Simulation summary

La-Li-Cu-Ni compound LaLiCu2Ni2 in P-3m1, #164 by DFT (PBEsol) -> volume 15.2 Å³/atom